Task: estimate the DFT (r2SCAN) result for Zn₃CuTi₂ in Pmm2.
Answer: elastic constant (C11) 196 GPa, elastic constant (C12) 61.1 GPa, elastic constant (C13) 63.8 GPa, elastic constant (C22) 254 GPa, elastic constant (C23) 74.1 GPa and elastic constant (C33) 252 GPa

Q: What does DFT (r2SCAN) give for Ca5Ag4 in C2/m?
A: The interband ε2 (0.5 eV) is 72, the interband ε2 (0.75 eV) is 40, the interband ε2 (1 eV) is 26, the interband ε2 (1.25 eV) is 17, the interband ε2 (1.5 eV) is 12 and the interband ε2 (2 eV) is 7.5.

Task: estimate the DFT (r2SCAN) result for Ni₆MnTa in P4/mmm.
Answer: formation energy -0.26 eV/atom

Q: What does DFT (r2SCAN) give for FeLa₂N₃ in C2/c?
A: The Neel temperature is 320 K, the mean field temperature is 1620 K and the Curie Weiss temperature is -1640 K.

Q: What does r2SCAN+rVV10 give for SnIn₂ZnSb₄ in I4̄2m?
A: The quadrupole coupling size (In) is 16.3 MHz, the highest NQR line (In) is 2.72 MHz, the field gradient Vzz (Sn) is 0.94 ×10²¹ V/m², the field gradient's asymmetry (Sn) is 0.00, the field gradient Vzz (Sb) is 18.6 ×10²¹ V/m² and the field gradient's asymmetry (Sb) is 0.53.

Task: estimate the DFT (r2SCAN) result for CoTa₂P in Amm2.
Answer: sizes of spin moments (with spin-orbit coupling, Co) 0.37 μB

Q: What does r2SCAN+U give for VTi₃O₈ in C222?
A: The electrons per atom (filled shells, Ti 3d) is 1.9, the band centre from the valence band top (filled shells, Ti 3d) is -4.60 eV, the electrons per atom (filled shells, V 3d) is 2.9, the band centre from the valence band top (filled shells, V 3d) is -3.71 eV, the electrons per atom (filled shells, O 2p) is 4.9 and the band centre from the valence band top (filled shells, O 2p) is -3.79 eV.

Q: What does DFT (r2SCAN) give for AuRhCa₆Sr₂ in Fm3̄m?
A: The electrons per atom (filled shells, Rh 4d) is 9.2, the band centre from the Fermi level (filled shells, Rh 4d) is -1.99 eV, the electrons per atom (filled shells, Au 5d) is 9.9 and the band centre from the Fermi level (filled shells, Au 5d) is -4.93 eV.

Q: What does DFT (r2SCAN) give for PdCa₂F₆ in P4₂/mnm?
A: The bulk over shear modulus is 3.52, the longitudinal sound speed is 5.37 km/s, the transverse sound speed is 2.44 km/s, the mean sound speed is 2.75 km/s, the Debye temperature is 330 K and the minimum lattice thermal conductivity is 0.93 W/(m K).

Task: estimate the DFT (r2SCAN) result for SnNi₅Ce in P6₃/mmc.
Answer: electrons per atom (filled shells, Sn 5s) 1.4, band centre from the Fermi level (filled shells, Sn 5s) -8.30 eV, electrons per atom (filled shells, Sn 5p) 2.8 and band centre from the Fermi level (filled shells, Sn 5p) -3.74 eV

Task: estimate the r2SCAN + SOC result for Ag₂KBr₃ in Pmmn.
Answer: valence spin splitting 0.00 meV, valence spin splitting coefficient α 0.00 eV Å, conduction spin splitting 0.00 meV and conduction spin splitting coefficient α 0.00 eV Å

Task: estimate the DFT (r2SCAN) result for BaNa₂Rb₂F₇ in C2/m.
Answer: magnetisation 0.057 T

Q: What does r2SCAN+U+rVV10 give for VLiKCl₆ in C2?
A: The electron density of states mass is 7.5 m_e, the effective density of conduction states at 300 K is 5.1e+20 per cm³, the distance to the next conduction band of its spin is 0.03 eV, the distance to the conduction bottom of the other spin is 0.84 eV, the hole mass is 5.6 m_e and the hole density of states mass is 5.5 m_e.

Q: What does r2SCAN+U give for Mg30CoVO32 in P4/mmm?
A: The quadrupole coupling size (V) is 0.058 MHz and the highest NQR line (V) is 0.012 MHz.

Task: estimate the DFT (r2SCAN) result for HfSc₅ in C2/m.
Answer: electrons outside the atoms per formula unit 0.30

Q: What does DFT (r2SCAN) give for Nb₃SbP₆O₂₄ in Pc?
A: The electron density of states mass is 11 m_e, the effective density of conduction states at 300 K is 9.8e+20 per cm³, the distance to the next conduction band is 0.00 eV, the hole mass is 7.0 m_e, the hole density of states mass is 5.7 m_e and the effective density of valence states at 300 K is 3.4e+20 per cm³.

Q: What does DFT (r2SCAN) give for IrPuRbO₆ in C2/m?
A: The magnetisation is 0.067 T and the spin polarisation at Fermi level is 46 %.

Q: What does DFT (r2SCAN) give for In₆Ag₄Ba in P6̄m2?
A: The width of hyperbolic range is 0.00 eV and the mean interband ε2 from 800 to 2500 nm is 68.

Task: estimate the DFT (r2SCAN) result for Bi₂O₅S in P1.
Answer: distance to the next valence band 1.23 eV

Q: What does DFT (r2SCAN) give for ScLa₂Ca in P4/mmm?
A: The mean interband ε2 from 800 to 2500 nm is 34.

Task: estimate the DFT (r2SCAN) result for AuWNb₂ in Cmmm.
Answer: absorption of a small sphere in water (400 to 700 nm) 12 μm²/μm³ and absorption of a small sphere in water (700 to 1350 nm) 3.5 μm²/μm³

Task: estimate the DFT (r2SCAN) result for AlMg₁₄Ca in Amm2.
Answer: volume 23.1 Å³/atom

Q: What does DFT (r2SCAN) give for In₅ZnMg₈ in I4̄?
A: The mean Bader charge (Mg) is 1.39 e, the mean Bader charge (Zn) is -2.94 e and the mean Bader charge (In) is -1.63 e.

Task: estimate the DFT (r2SCAN) result for GaNi₃Mg₂ in P6₃/mmc.
Answer: interband ε2 (3 eV) 10 and interband ε2 (5 eV) 6.3